Relaxed structures from a DFT study of interstitial H near the interface of Al2O3 on Ge(001)

They can include metastable forms and reference structures, such as a clean host or a free molecule. Learned potentials proposed many of the starting structures, and made any amorphous part.

A periodic cell (Al52Ge96H5O90, net moment 1 μB), relaxed in r2SCAN:
243
Lattice="11.3521 0 0 0 11.3521 0 0.9681 0.4424 29.8057" pbc="T T T"
O 8.533 8.744 0.085
Ge 5.171 10.617 0.286
Ge 2.112 2.057 0.448
Ge 4.431 4.255 0.452
Ge 7.555 1.421 0.643
Ge 10.587 4.837 0.729
Ge 1.07 6.502 0.801
Ge 7.454 7.448 0.824
Ge 9.892 9.698 0.879
Ge 3.625 0.577 1.631
Ge 6.003 2.921 1.873
Ge 0.322 3.009 1.923
Ge 3.083 5.727 1.946
Ge 5.816 8.828 1.947
Ge 8.818 5.811 2.077
Ge 0.161 8.372 2.095
Ge 8.786 0.053 2.193
H 2.465 10.825 2.341
Ge 4.456 7.256 3.317
Ge 10.293 1.53 3.396
Ge 7.333 4.378 3.36
Ge 4.684 1.621 3.506
Ge 1.76 4.299 3.466
Ge 1.539 9.879 3.46
Ge 7.328 9.99 3.531
Ge 10.121 7.155 3.638
Ge 8.79 2.945 4.784
Ge 5.915 5.828 4.765
Ge 3.062 8.575 4.846
Ge 0.279 0.095 4.862
Ge 5.966 0.097 4.91
Ge 3.143 2.914 4.899
Ge 0.293 5.713 4.885
Ge 8.739 8.617 4.977
Ge 1.718 1.486 6.3
Ge 7.397 1.533 6.28
Ge 10.197 4.323 6.269
Ge 4.538 4.398 6.255
Ge 1.673 7.168 6.304
Ge 7.314 7.169 6.309
Ge 4.495 10.021 6.255
Ge 10.19 10.065 6.312
Ge 8.785 0.121 7.73
Ge 0.261 2.916 7.687
Ge 5.958 2.966 7.669
Ge 3.108 5.764 7.705
Ge 8.785 5.756 7.682
Ge 0.251 8.61 7.694
Ge 5.91 8.622 7.693
Ge 3.124 11.426 7.71
Ge 4.545 1.524 9.108
Ge 10.213 1.528 9.136
Ge 1.68 4.345 9.118
Ge 7.386 4.348 9.105
Ge 4.508 7.206 9.107
Ge 10.182 7.187 9.128
Ge 1.679 10.026 9.096
Ge 7.344 10.038 9.121
Ge 3.071 2.894 10.528
Ge 8.784 2.937 10.542
Ge 5.967 5.797 10.471
Ge 3.076 8.612 10.506
Ge 8.759 8.616 10.543
Ge 11.651 11.462 10.511
Ge 11.626 5.779 10.55
Ge 5.976 11.488 10.558
Ge 4.539 4.365 11.824
Ge 4.481 10.053 11.883
Ge 10.205 10.085 11.893
Ge 1.666 1.489 12.019
Ge 7.415 1.537 12.022
Ge 10.228 4.319 11.959
Ge 1.676 7.244 11.978
Ge 7.326 7.185 11.964
Ge 5.915 3.021 13.312
Ge 3.156 5.755 13.257
Ge 8.807 5.755 13.33
Ge 5.848 8.648 13.307
Ge 11.604 8.742 13.359
Ge 3.117 11.404 13.407
Ge 8.929 11.49 13.423
Ge 11.533 2.841 13.464
Ge 1.783 4.294 14.641
Ge 7.33 10.073 14.61
Ge 4.633 1.472 14.729
Ge 10.173 7.282 14.688
Ge 7.43 4.307 14.779
Ge 4.452 7.19 14.755
Ge 1.617 10.136 14.928
Ge 10.105 1.608 15.154
Ge 11.747 5.861 15.837
Ge 6.432 0.481 15.988
Ge 6.243 6.048 15.988
Ge 8.544 8.564 16.027
Ge 3.095 2.779 16.101
Ge 2.761 8.347 16.155
Ge 7.917 2.462 16.375
Ge 0.552 0.433 16.57
O 7.451 7.227 16.675
O 1.475 7.048 16.826
H 11.029 5.171 17.009
O 1.758 1.9 17.09
O 6.367 3.136 17.377
O 9.098 9.491 17.372
H 5.915 11.506 17.377
O 3.577 9.115 17.462
O 3.571 3.544 17.642
O 5.757 5.846 17.717
O 8.697 2.323 18.057
O 11.698 11 18.092
O 6.473 9.153 18.189
Al 5.237 4.22 18.394
Al 6.592 7.345 18.539
Al 1.836 3.143 18.569
Al 0.985 6.758 18.59
Al 4.779 9.177 18.681
O 1.679 5.087 18.811
Al 7.044 2.418 18.982
O 11.406 3.058 18.978
Al 8.341 9.37 18.981
O 5.768 1.289 19.226
O 1.267 8.326 19.192
O 10.744 6.208 19.328
O 8.132 7.574 19.386
Al 11.692 9.779 19.387
Al 9.863 2.22 19.533
O 5.056 7.68 19.572
O 6.607 3.963 19.726
O 4.36 4.773 19.826
O 10.055 9.165 19.83
O 4.452 10.399 19.916
Al 11.198 4.58 20.031
O 7.702 10.659 20.038
O 2.488 3.01 20.222
Al 6.018 11.296 20.213
O 8.102 1.892 20.349
Al 2.704 4.927 20.332
Al 9.778 7.437 20.321
O 10.258 0.698 20.552
O 9.765 3.741 20.68
O 1.354 10.701 20.695
Al 5.622 4.431 21.132
O 2.955 6.579 21.077
Al 3.094 10.484 21.081
Al 8.538 0.318 21.346
O 1.056 4.973 21.285
Al 4.524 7.503 21.264
Al 8.406 3.124 21.608
Al 11.615 0.448 21.651
O 5.651 6.129 21.697
O 11.167 7.393 21.712
O 8.774 6.982 21.814
Al 2.726 2.393 21.868
Al 1.395 6.626 21.918
O 3.451 0.658 22.013
O 3.512 9 21.998
O 6.268 11.53 21.986
O 4.573 3.298 22.059
O 6.246 8.521 22.102
O 0.966 1.902 22.318
O 7.261 4.216 22.342
Al 7.071 6.985 22.278
O 8.814 1.674 22.576
O 8.501 10.347 22.675
Al 10.039 7.121 23.049
Al 4.913 0.614 23.058
Al 6.763 9.875 23.105
O 11.268 10.901 23.158
O 2.579 3.259 23.489
O 1.725 6.728 23.58
Al 4.299 3.469 23.808
Al 3.854 9.084 23.753
O 7.394 6.448 23.949
O 5.117 10.39 23.866
Al 0.899 2.703 24.041
Al 9.755 10.264 23.975
Al 7.116 4.59 24.101
O 10.386 5.802 24.221
O 10.004 8.471 24.176
O 4.841 1.841 24.311
Al 8.871 1.839 24.288
O 10.298 2.903 24.426
O 4.448 7.613 24.362
O 5.308 4.782 24.521
O 7.384 2.768 24.588
O 2.594 10.034 24.639
Al 1.051 10.926 24.558
Al 12.135 5.944 24.712
O 7.152 9.129 24.829
O 1.326 1.246 25.049
O 9.033 11.579 25.012
O 0.876 4.257 25.164
Al 9.943 4.417 25.382
Al 4.916 6.363 25.416
Al 7.66 7.477 25.366
O 11.232 10.077 25.591
O 8.166 4.729 25.672
Al 10.728 8.275 25.937
Al 5.192 1.488 26.053
O 12.026 7.003 26.128
O 6.593 0.395 26.195
Al 7.322 3.257 26.343
Al 6.439 9.988 26.262
O 9.06 7.646 26.41
Al 3.26 10.166 26.363
O 3.739 0.596 26.455
O 6.351 6.898 26.458
O 2.779 3.12 26.626
O 3.775 5.922 26.694
Al 2.14 1.461 26.752
O 5.672 2.997 26.825
Al 8.409 11.695 26.767
O 8.525 2.166 26.949
Al 0.921 3.862 26.937
O 4.896 9.607 26.946
O 10.462 4.074 27.038
O 2.763 8.535 26.968
O 1.71 10.994 27.236
Al 2.142 6.866 27.26
O 7.933 9.967 27.322
Al 11.288 10.579 27.444
O 11.961 2.193 27.478
Al 3.468 4.39 27.562
O 10.016 11.76 27.585
O 10.726 8.915 27.662
Al 10.172 2.294 27.763
O 1.78 5.117 27.836
Al 8.996 8.672 27.946
Al 6.406 6.836 28.262
Al 3.885 8.632 28.438
H 5.633 10.53 28.778
O 6.316 5.202 28.872
O 8.002 7.478 28.892
O 2.623 1.399 28.971
O 2.516 7.365 28.976
Al 2.164 11.07 29.004
O 5.236 7.77 29.061
H 10.991 5.011 29.155
O 3.965 3.873 29.291
O 11.804 10.783 29.327
O 9.71 2.629 29.449
O 3.352 9.967 29.447
O 7.536 0.692 29.516

A periodic cell (Al52Ge96H5O90, net moment 1 μB), relaxed in r2SCAN:
243
Lattice="11.3521 0 0 0 11.3521 0 0.9681 0.4424 29.8057" pbc="T T T"
O 8.459 8.789 0.044
Ge 5.01 10.574 0.399
Ge 2.055 2.016 0.469
Ge 4.39 4.254 0.464
Ge 7.465 1.431 0.677
Ge 10.589 4.892 0.727
Ge 1.077 6.552 0.794
Ge 7.437 7.464 0.814
Ge 9.831 9.727 0.838
Ge 3.359 0.415 1.801
Ge 5.965 2.946 1.906
Ge 0.288 3.036 1.902
Ge 3.072 5.746 1.962
Ge 0.185 8.487 2.006
Ge 5.811 8.809 1.991
Ge 8.849 5.882 2.096
Ge 8.765 0.081 2.183
Ge 1.521 10.411 2.868
Ge 10.258 1.586 3.378
Ge 7.353 4.407 3.365
Ge 4.515 7.201 3.354
Ge 4.633 1.591 3.497
Ge 1.759 4.296 3.457
Ge 7.343 10.001 3.536
Ge 10.207 7.245 3.627
H 2.457 9.437 3.979
Ge 0.342 0.176 4.739
Ge 8.788 2.98 4.784
Ge 5.97 5.823 4.794
Ge 5.982 0.113 4.91
Ge 3.169 2.945 4.902
Ge 0.325 5.735 4.873
Ge 3.274 8.446 5.023
Ge 8.777 8.646 4.974
Ge 10.28 10.095 6.235
Ge 1.753 1.502 6.276
Ge 7.423 1.549 6.277
Ge 10.224 4.344 6.259
Ge 4.577 4.406 6.267
Ge 1.699 7.143 6.342
Ge 7.368 7.188 6.316
Ge 4.594 10.035 6.327
Ge 8.863 0.141 7.689
Ge 0.297 2.931 7.673
Ge 5.989 2.969 7.68
Ge 3.151 5.76 7.731
Ge 8.827 5.768 7.686
Ge 0.289 8.635 7.684
Ge 5.997 8.635 7.738
Ge 3.151 11.438 7.707
Ge 4.576 1.529 9.112
Ge 10.252 1.548 9.128
Ge 1.717 4.34 9.129
Ge 7.42 4.361 9.104
Ge 4.552 7.221 9.114
Ge 10.222 7.205 9.122
Ge 1.714 10.039 9.097
Ge 7.435 10.061 9.124
Ge 3.106 2.893 10.54
Ge 8.817 2.949 10.539
Ge 6.003 5.804 10.476
Ge 11.664 5.791 10.545
Ge 3.112 8.625 10.506
Ge 6.028 11.498 10.547
Ge 11.684 11.476 10.508
Ge 8.814 8.627 10.556
Ge 4.572 4.373 11.826
Ge 4.524 10.065 11.875
Ge 10.248 10.098 11.901
Ge 1.697 1.493 12.026
Ge 7.448 1.55 12.022
Ge 10.26 4.332 11.955
Ge 7.361 7.197 11.963
Ge 1.71 7.254 11.976
Ge 5.943 3.028 13.316
Ge 3.186 5.762 13.254
Ge 8.837 5.765 13.33
Ge 5.878 8.654 13.305
Ge 11.641 8.751 13.362
Ge 3.153 11.408 13.406
Ge 8.962 11.502 13.421
Ge 11.56 2.849 13.462
Ge 1.808 4.303 14.637
Ge 7.361 10.081 14.603
Ge 4.658 1.479 14.733
Ge 10.199 7.295 14.688
Ge 7.455 4.319 14.779
Ge 4.475 7.199 14.754
Ge 1.648 10.143 14.928
Ge 10.126 1.622 15.155
Ge 11.767 5.867 15.831
Ge 6.459 0.484 15.985
Ge 6.262 6.055 15.985
Ge 8.563 8.569 16.028
Ge 3.111 2.784 16.101
Ge 2.776 8.349 16.155
Ge 7.929 2.473 16.371
Ge 0.567 0.436 16.565
O 7.468 7.234 16.672
O 1.492 7.05 16.826
H 11.043 5.171 16.997
O 1.769 1.905 17.086
O 6.37 3.139 17.369
O 9.101 9.5 17.377
H 5.956 11.514 17.38
O 3.579 9.12 17.465
O 3.579 3.549 17.64
O 5.77 5.85 17.713
O 8.699 2.327 18.053
O 11.705 10.999 18.083
O 6.473 9.152 18.187
Al 5.241 4.225 18.39
Al 6.594 7.346 18.54
Al 1.837 3.145 18.566
Al 0.987 6.757 18.587
Al 4.78 9.176 18.685
O 1.68 5.086 18.807
Al 7.041 2.414 18.974
O 11.405 3.057 18.973
Al 8.341 9.371 18.982
O 5.765 1.284 19.216
O 1.265 8.326 19.189
O 10.744 6.207 19.324
O 8.133 7.575 19.384
Al 11.69 9.779 19.381
Al 9.861 2.219 19.528
O 5.054 7.678 19.572
O 6.602 3.957 19.723
O 4.358 4.777 19.82
O 10.054 9.164 19.832
O 4.448 10.397 19.918
Al 11.194 4.577 20.027
O 7.695 10.657 20.038
O 2.485 3.008 20.218
Al 6.012 11.297 20.213
O 8.098 1.888 20.34
Al 2.702 4.924 20.331
Al 9.778 7.435 20.321
O 10.253 0.695 20.545
O 9.76 3.738 20.673
O 1.348 10.7 20.691
Al 5.615 4.428 21.13
O 2.949 6.575 21.079
Al 3.086 10.48 21.079
O 1.052 4.966 21.28
Al 4.519 7.5 21.263
Al 8.535 11.665 21.342
Al 11.607 0.443 21.646
Al 8.397 3.122 21.599
O 5.644 6.126 21.694
O 11.16 7.382 21.714
O 8.767 6.975 21.808
Al 2.711 2.391 21.867
Al 1.389 6.616 21.922
O 3.438 0.656 22.01
O 3.501 8.995 21.995
O 6.254 11.527 21.987
O 4.557 3.301 22.055
O 6.234 8.517 22.099
O 0.953 1.899 22.316
O 7.252 4.213 22.333
Al 7.064 6.982 22.274
O 8.805 1.672 22.567
O 8.489 10.34 22.668
Al 10.027 7.108 23.048
Al 4.897 0.608 23.057
Al 6.749 9.872 23.102
O 11.255 10.893 23.149
O 2.562 3.257 23.489
O 1.712 6.708 23.585
Al 4.283 3.467 23.804
Al 3.837 9.076 23.751
O 7.383 6.444 23.945
O 5.098 10.383 23.862
Al 0.883 2.697 24.043
Al 9.743 10.254 23.968
Al 7.102 4.587 24.093
O 10.369 5.79 24.221
O 9.987 8.459 24.172
O 4.817 1.837 24.307
Al 8.85 1.837 24.278
O 10.278 2.897 24.424
O 4.43 7.606 24.365
O 5.294 4.778 24.514
O 7.361 2.764 24.573
O 2.571 10.024 24.631
Al 1.031 10.92 24.553
Al 12.116 5.929 24.716
O 7.127 9.123 24.826
O 1.302 1.239 25.049
O 9.008 11.572 24.993
O 0.854 4.243 25.173
Al 9.923 4.406 25.385
Al 4.895 6.351 25.417
Al 7.636 7.472 25.364
O 11.201 10.072 25.579
O 8.144 4.719 25.668
Al 10.706 8.262 25.936
Al 5.159 1.48 26.049
O 12.004 6.987 26.132
O 6.561 11.739 26.176
Al 7.29 3.249 26.329
Al 6.405 9.98 26.259
O 3.71 0.584 26.448
O 9.034 7.645 26.407
Al 3.227 10.155 26.358
O 6.33 6.889 26.458
O 2.749 3.104 26.638
O 3.756 5.894 26.691
Al 8.376 11.683 26.733
Al 2.112 1.447 26.759
O 5.638 2.993 26.814
O 8.488 2.153 26.93
Al 0.895 3.844 26.949
O 4.864 9.602 26.947
O 10.434 4.059 27.044
O 2.738 8.517 26.957
O 1.681 10.978 27.222
Al 2.132 6.842 27.254
O 7.896 9.965 27.315
Al 11.252 10.578 27.428
O 11.923 2.174 27.488
Al 3.453 4.364 27.577
O 9.969 11.747 27.571
O 10.702 8.911 27.655
Al 10.126 2.279 27.765
O 1.762 5.098 27.844
Al 8.967 8.677 27.942
Al 6.39 6.83 28.264
Al 3.877 8.622 28.418
O 6.259 5.197 28.872
O 7.993 7.455 28.89
H 5.56 10.504 28.853
O 2.61 1.38 28.956
O 2.561 7.318 28.961
Al 2.119 11.059 28.996
O 5.245 7.798 29.058
H 10.98 5.059 29.158
O 3.948 3.825 29.319
O 11.75 10.811 29.291
O 9.609 2.6 29.437
O 3.287 9.931 29.438
O 7.321 0.738 29.656

A periodic cell (Al52Ge96H5O90, charge +1), relaxed in r2SCAN:
243
Lattice="11.3521 0 0 0 11.3521 0 0.9681 0.4424 29.8057" pbc="T T T"
O 8.516 8.751 0.08
Ge 5.134 10.572 0.301
Ge 2.067 2.044 0.475
Ge 4.412 4.253 0.459
Ge 7.538 1.411 0.647
Ge 10.58 4.837 0.703
Ge 1.073 6.484 0.781
Ge 7.452 7.443 0.809
Ge 9.869 9.71 0.86
Ge 3.647 0.597 1.702
Ge 5.989 2.915 1.868
Ge 0.303 3.031 1.935
Ge 3.079 5.731 1.95
Ge 5.819 8.808 1.949
Ge 0.155 8.372 2.04
Ge 8.825 5.819 2.066
Ge 8.78 0.056 2.193
H 2.459 10.826 2.345
Ge 4.461 7.254 3.315
Ge 10.28 1.545 3.389
Ge 7.331 4.389 3.366
Ge 1.505 9.866 3.445
Ge 1.762 4.308 3.47
Ge 7.327 9.99 3.526
Ge 4.695 1.63 3.572
Ge 10.135 7.164 3.641
Ge 8.794 2.961 4.789
Ge 5.922 5.843 4.772
Ge 3.095 8.609 4.832
Ge 0.295 0.142 4.851
Ge 6.001 0.1 4.936
Ge 3.145 2.947 4.924
Ge 0.305 5.723 4.886
Ge 8.744 8.626 4.972
Ge 1.736 1.506 6.314
Ge 7.42 1.551 6.295
Ge 10.205 4.34 6.271
Ge 4.553 4.422 6.27
Ge 1.677 7.196 6.288
Ge 7.327 7.181 6.313
Ge 4.51 10.046 6.269
Ge 10.207 10.071 6.294
Ge 8.819 0.139 7.729
Ge 0.269 2.935 7.69
Ge 5.972 2.982 7.678
Ge 3.123 5.803 7.702
Ge 8.795 5.769 7.687
Ge 0.262 8.628 7.694
Ge 5.925 8.635 7.696
Ge 3.136 11.441 7.723
Ge 4.56 1.54 9.114
Ge 10.232 1.545 9.145
Ge 1.692 4.37 9.11
Ge 7.4 4.363 9.112
Ge 4.523 7.228 9.116
Ge 10.193 7.201 9.127
Ge 1.69 10.038 9.101
Ge 7.365 10.054 9.114
Ge 3.084 2.917 10.525
Ge 8.797 2.951 10.547
Ge 5.98 5.812 10.474
Ge 11.639 5.796 10.55
Ge 3.088 8.629 10.511
Ge 8.772 8.63 10.542
Ge 11.665 11.475 10.517
Ge 5.996 11.502 10.556
Ge 4.552 4.381 11.825
Ge 4.498 10.068 11.882
Ge 10.216 10.098 11.894
Ge 1.681 1.504 12.017
Ge 7.429 1.549 12.025
Ge 10.242 4.332 11.959
Ge 7.339 7.199 11.966
Ge 1.688 7.257 11.979
Ge 5.924 3.03 13.311
Ge 3.167 5.767 13.257
Ge 8.821 5.769 13.33
Ge 5.86 8.66 13.309
Ge 11.614 8.753 13.357
Ge 3.132 11.419 13.404
Ge 8.943 11.503 13.424
Ge 11.547 2.853 13.462
Ge 1.796 4.303 14.639
Ge 7.346 10.081 14.609
Ge 4.645 1.481 14.73
Ge 10.186 7.293 14.689
Ge 7.438 4.319 14.774
Ge 4.461 7.201 14.755
Ge 1.626 10.146 14.921
Ge 10.115 1.625 15.154
Ge 11.758 5.869 15.834
Ge 6.444 0.484 15.989
Ge 6.251 6.056 15.985
Ge 8.553 8.569 16.029
Ge 3.104 2.785 16.1
Ge 2.763 8.354 16.153
Ge 7.91 2.477 16.376
Ge 0.558 0.441 16.566
O 7.463 7.23 16.669
O 1.486 7.053 16.822
H 11.034 5.176 17.001
O 1.763 1.905 17.081
O 6.364 3.137 17.37
O 9.101 9.498 17.373
H 5.937 11.531 17.388
O 3.58 9.126 17.455
O 3.575 3.549 17.639
O 5.765 5.848 17.712
O 8.695 2.327 18.05
O 11.703 10.999 18.081
O 6.473 9.152 18.183
Al 5.237 4.225 18.391
Al 6.594 7.346 18.54
Al 1.834 3.145 18.566
Al 0.988 6.758 18.589
Al 4.779 9.176 18.677
O 1.679 5.086 18.806
Al 7.041 2.413 18.978
O 11.404 3.057 18.97
Al 8.343 9.37 18.981
O 5.767 1.28 19.215
O 1.271 8.328 19.185
O 10.746 6.209 19.326
O 8.133 7.574 19.385
Al 11.692 9.778 19.379
Al 9.862 2.221 19.526
O 5.055 7.678 19.567
O 6.603 3.957 19.723
O 4.358 4.775 19.822
O 10.056 9.164 19.829
O 4.449 10.395 19.913
Al 11.195 4.579 20.026
O 7.698 10.655 20.038
O 2.486 3.007 20.217
Al 6.014 11.292 20.211
O 8.1 1.888 20.341
Al 2.702 4.924 20.329
Al 9.778 7.435 20.321
O 10.255 0.695 20.543
O 9.762 3.739 20.673
O 1.351 10.699 20.689
Al 5.617 4.426 21.128
O 2.952 6.575 21.076
Al 3.09 10.478 21.076
O 1.053 4.967 21.282
Al 4.521 7.496 21.256
Al 8.541 11.666 21.337
Al 11.61 0.442 21.642
Al 8.402 3.121 21.599
O 5.648 6.124 21.694
O 11.165 7.386 21.714
O 8.771 6.976 21.814
Al 2.718 2.387 21.862
Al 1.393 6.619 21.919
O 3.442 0.652 22.013
O 3.509 8.994 21.993
O 6.255 11.52 21.987
O 4.566 3.294 22.053
O 6.238 8.514 22.105
O 0.957 1.897 22.313
O 7.258 4.207 22.342
Al 7.067 6.979 22.276
O 8.811 1.671 22.567
O 8.493 10.343 22.67
Al 10.036 7.11 23.048
Al 4.902 0.607 23.058
Al 6.754 9.875 23.098
O 11.258 10.889 23.148
O 2.571 3.251 23.486
O 1.721 6.716 23.582
Al 3.85 9.074 23.745
Al 4.292 3.464 23.799
O 7.386 6.439 23.95
O 5.109 10.385 23.873
Al 0.89 2.695 24.031
Al 9.744 10.254 23.964
Al 7.112 4.581 24.099
O 10.382 5.793 24.228
O 9.999 8.462 24.175
O 4.83 1.837 24.311
Al 8.864 1.832 24.277
O 10.291 2.894 24.43
O 4.44 7.611 24.377
O 5.304 4.772 24.519
Al 1.043 10.907 24.539
O 7.376 2.756 24.592
O 2.586 10.018 24.634
Al 12.132 5.928 24.713
O 7.144 9.126 24.829
O 1.314 1.229 25.036
O 9.026 11.573 25.007
O 0.874 4.242 25.17
Al 9.937 4.406 25.388
Al 4.915 6.349 25.413
Al 7.652 7.473 25.36
O 11.231 10.065 25.587
O 8.159 4.717 25.677
Al 10.728 8.259 25.932
Al 5.177 1.485 26.05
O 12.028 6.984 26.135
O 6.579 0.393 26.195
Al 7.308 3.248 26.344
Al 6.425 9.985 26.257
O 9.053 7.637 26.404
Al 3.253 10.149 26.353
O 3.728 0.582 26.452
O 6.346 6.894 26.46
O 2.776 3.091 26.63
Al 2.123 1.437 26.715
O 3.783 5.896 26.699
O 5.649 2.999 26.829
Al 8.397 11.688 26.753
Al 0.926 3.842 26.941
O 8.505 2.157 26.967
O 10.463 4.054 27.046
O 2.766 8.519 26.971
O 4.889 9.609 26.969
O 1.705 10.978 27.234
Al 2.155 6.839 27.252
O 7.916 9.963 27.325
Al 11.277 10.57 27.426
O 11.961 2.17 27.483
Al 3.489 4.352 27.558
O 10.003 11.748 27.579
O 10.717 8.907 27.659
Al 10.164 2.279 27.759
O 1.797 5.088 27.847
Al 8.985 8.665 27.926
Al 6.397 6.833 28.259
Al 3.891 8.628 28.437
H 5.559 10.565 28.776
O 6.282 5.197 28.873
O 8.002 7.464 28.887
O 2.623 1.364 29.023
O 2.539 7.338 28.968
Al 2.152 11.044 28.996
H 10.975 4.995 29.134
O 5.249 7.782 29.076
O 3.96 3.822 29.325
O 11.789 10.781 29.316
O 9.697 2.607 29.452
O 3.329 9.939 29.475
O 7.472 0.693 29.562
